[r²SCAN] O7 Ti2 Tl2 (space group Fd-3m): ΔEf = -2.09 eV per atom
[r2SCAN+rVV10] Pd33 Se4 (space group R3): D_calc = 11.42 g/cm^3, ΔE vs. competing phases = 63 meV per atom, cohesive energy (E_coh) = 4.29 eV per atom, D(EF) = 1.17 per eV per atom
[r²SCAN] Na7Mg8CdOF23 (space group Pm): calculated band gap Eg = 3.64 eV
[PET-MAD, by classical dynamics] Mg2Ge3O8 (space group P4332), element: Mg, temperature: 1200, vacancies: 2: log10 Mg self-diffusivity (or upper limit) in MD simulations with a universal machine-learned force field at T = 1200 K and 2% Mg-site vacancy concentration = -6.43 cm²/s, log10 partial ionic conductivity of magnesium at 1200 K with 2% of Mg sites unoccupied (MD with a universal ML force field, value or upper bound) = -1.23 S/cm, Mg diffusion activation energy Ea (2% of Mg sites vacant, MD with a universal MLIP) = 0.43 eV
[HSE06] post-perovskite CaPtO3: calculated band gap Eg = 3.09 eV
[r²SCAN] LiSn2As3 (space group Cmc21): total magnetic moment per atom = 0.00 μB per atom
[HSE06] SrLaPrCo2ThO8 (space group P4mm) (remark: 4f moments left out): total magnetic moment per atom = 0.00 μB per atom
[r2SCAN+rVV10] S35 Si18 (space group P1): B0 = 31 GPa
[HSE06] Cs1 F3 Ga1 (space group Fm-3m): calculated band gap Eg = 5.48 eV
[r²SCAN] Pd17 Sr7 (space group P-43m): total magnetic moment per atom = 0.00 μB per atom
[r²SCAN] Cu1 Pd2 Ta1 (space group Pmmn): total magnetic moment per atom = 0.00 μB per atom
[r²SCAN] D019 Fe3Sn (space group P6_3/mmc), (0001) surface plane: surface energy σ = 1.50 J m⁻²